First-principles data

Formula, System, Method, Remark, Harmonic vibrational wavenumber ν̃ [cm⁻¹]
amorphous SiO2 surface carrying 4.1 × 10¹⁴ OH/cm², "band of the bend of OH bonded to Si (mixed with the Si-O stretch of OH bonded to Si; the 2nd highest in wavenumber of 3 such; one mode per cell) at the reacting site after the step O-H* + SiMe2(NMe2)2 → O-SiMe(NMe2)2* + CH4, 1.5 nm² cell", rev-vdW-DF2, "such values missed their lab check in r2SCAN+rVV10; one small patch, and a learned potential made the glass; the product may have lower forms", 1056